According to r2SCAN, Hf5Co2Bi2 [Cmce, No. 64] has a total DOS at the Fermi energy calculated with SOC of 0.66 per eV per atom.
According to r2SCAN, PtZn3 [Pmmn, No. 59] has a bulk resistivity times mean free path along the axis where the product is largest of 15.3 ×10⁻¹⁶ Ω m².
At the HSE06 level, Rb3Li2UCl9 [P-3m1, No. 164] shows a calculated band-gap energy of 3.19 eV.
At the r²SCAN+U level, BaYCrO4 [Pnma, No. 62] shows a hole effective mass along [010] of 5.9 m_e and a m*_h,∥c of 9.9 m_e.
At the r2SCAN level, LaY2Cu2Al7 [R-3m, No. 166] shows a calculated band-gap energy of 0.00 eV.
At the r2SCAN level, Y2NiIr3P4 [P-4m2, No. 115] shows a bulk resistivity times mean free path along the axis where the product is largest of 31.5 ×10⁻¹⁶ Ω m².
According to r2SCAN, Sr2Pt4InGe3 [P-4m2, No. 115] has a 4d-projected local density of states at the Fermi level per eV per strontium atom of 0.47, a 5d-projected local density of states at the Fermi level per eV per platinum atom of 0.36, a 5s-projected local density of states at the Fermi level per eV per indium atom of 0.047, a 5p-projected local density of states at the Fermi level per eV per indium atom of 0.50, a 4s-projected local density of states at the Fermi level per eV per germanium atom of 0.056 and a 4p-projected local density of states at the Fermi level per eV per germanium atom of 0.52.
At the r²SCAN+U level, CsYPuBr6 [P-31c] shows an electric field gradient V_zz at Br of -7.62 ×10²¹ V/m², an asymmetry parameter η of the Br EFG tensor of 0.83, a magnitude of e²qQ/h at the Br site of 56.9 MHz and a Br NQR frequency ν_NQR (highest line) of 31.5 MHz.
At the r2SCAN level, Sr3Ag4In2 [C2/m, No. 12] shows a real part of the dielectric function at 633 nm of -9.4 and an imaginary permittivity ε″ at 633 nm of 15.
At the r²SCAN+rVV10 level, GeTe [R-3m, No. 166] shows an ε_2^inter(0.5 eV) of 0.45, an ε_2^inter(0.75 eV) of 5.4, an ε_2^inter(1 eV) of 10, an ε_2^inter(1.25 eV) of 12, an ε_2^inter(1.5 eV) of 13 and an ε_2^inter(2 eV) of 16.
According to r2SCAN, LaThN2 [R-3m, No. 166] has a bandwidth of hyperbolic dispersion of 0.00 eV and an absorptive part ε_2 of the interband dielectric function averaged from 800 to 2500 nm of 4.0.
At the r2SCAN level, La2Au2Al3 [C2/m, No. 12] shows an intraband plasma frequency of 3.49 eV, an rms band velocity at the Fermi level of 4.17 ×10⁵ m/s, a ρ·λ of 18.2 ×10⁻¹⁶ Ω m², an ω_p,min of 3.20 eV, a max. plasma freq. of 3.99 eV and a product of bulk resistivity and mean free path (ρ_0λ) along the optimal axis of 14.3 ×10⁻¹⁶ Ω m².